Computed values

[rev-vdW-DF2] ScTiPt (P-62m): average DOS within approximately ±0.4 eV of the Fermi level = 0.957 states/eV per atom
[TM] 1T-TaS2: average DOS within approximately ±0.4 eV of the Fermi level = 0.468 states/eV per atom
[LAK] ilmenite-type MgGeO3 (R-3): median photon energy of the optical transitions = 12.24 eV
[vdW-DF] CuHf2Bi3 (P-4m2), palladium substitutional on copper (PdCu), 1 of 4 replaced: average DOS within approximately ±0.4 eV of the Fermi level = 0.560 states/eV per atom
[HSE06] Nb2Mn3Pt (R-3m), neutral platinum-on-niobium antisite (PtNb), 24-atom supercell: average DOS within approximately ±0.4 eV of the Fermi level = 0.593 states/eV per atom
[HSE06] CaYRh2 (P4/mmm), (110)-oriented surface, slab thickness = 9.5 Å: average DOS within approximately ±0.2 eV of the Fermi level = 0.484 states/eV per atom
[HSE06] Ag2Au6Sn (Immm): E_f = -0.05 eV per atom
[LDA] VCr2 (Cmcm), (010) surface, 6.1 Å film (remark: doubtful: it includes the strain energy of another functional's geometry): surface energy σ = 3.68 J m-2
[PBEsol+DMFT] CoNi2B (Cmcm), (110) surface, 5.2 Å film: max. long-lived d moment (PM state) = 1.146 μB, largest unscreened (instantaneous) d-shell local moment = 1.695 μB, quasiparticle mass enhancement factor m*/m_b = 2.275
[PBEsol] scheelite-type BaWO4, neutral vacant tungsten site (VW), 24-atom supercell: M_tot per cell = 6 μB, maximum local spin moment = 1.320 μB
[HSE06] BaAgBiTe3 (P21/m), Se substituting for Te (6-fold site), 16.7% Se: cell parameter a = 9.393 angstrom, b lattice parameter = 4.522 angstrom, c = 9.909 angstrom, mean dopant–neighbour distance over the 6 closest atoms = 3.004 angstrom, relative change in volume per atom = -2.312 %
[HSE06] Ag2Cd4Tl2S7Cl (Cm), two solute atoms near each other: calculated energy gap between occupied and unoccupied states = 0.869 eV